Simulation summary

LDA predicts that Vac_Ge× in TiVGe (space group I4/mmm, no. 139) (simulation box of 30 atoms) has an electronic density of states near the Fermi level (within about 0.4 eV) of 0.761 states/eV per atom.